DFT results

At the PET-OMAD-S (machine-learned potential) level, Cd<sub>2</sub>SnSe<sub>3</sub>S (Cc, No. 9) shows an isotropic aggregate V<sub>S</sub> of 1.498 km/s and a Debye temperature derived from elastic moduli of 165.1 K.
According to r²SCAN, the Mo-Co compound MoCo<sub>7</sub> (P-6m2, No. 187) (remark: doubtful) has an isotropic aggregate V<sub>S</sub> of 2.975 km/s and a Debye temperature derived from elastic moduli of 444.2 K.
At the GGA-PBEsol level, the Fe-Ni-Pb compound Fe<sub>2</sub>Ni<sub>9</sub>Pb (P4/mmm, No. 123) (constrained to the Fe<sub>2</sub>Ni<sub>9</sub>Ge lattice) shows an isotropic aggregate V<sub>S</sub> of 3.127 km/s and a Debye temperature derived from elastic moduli of 473.0 K.
According to PET-OMat-S (machine-learned potential), Ti2MnPt2CoAl2 (C2) (remark: not the ground state) has an isotropic aggregate V<sub>S</sub> of 2.759 km/s and a Debye temperature derived from elastic moduli of 382.0 K.
According to r²SCAN, BaCa3S4 (Cmmm) has an isotropic aggregate V<sub>S</sub> of 3.396 km/s and a Debye temperature derived from elastic moduli of 379.7 K.
According to r²SCAN, the Ta-Rh-Fe-Al compound Ta<sub>3</sub>RhFe<sub>2</sub>Al<sub>3</sub> (P-62m, No. 189) (constrained to the Hf<sub>3</sub>RhFe<sub>2</sub>Al<sub>3</sub> lattice) has an isotropic aggregate V<sub>S</sub> of 2.514 km/s and a Debye temperature derived from elastic moduli of 332.3 K.
According to r²SCAN, the Pd-Zn compound PdZn (Pmmn, No. 59) has an isotropic aggregate V<sub>S</sub> of 1.765 km/s and a Debye temperature derived from elastic moduli of 244.9 K.
At the GGA-PBEsol level, MnCo2Tl3 (P4/mmm) shows an isotropic aggregate V<sub>S</sub> of 1.538 km/s and a Debye temperature derived from elastic moduli of 202.1 K.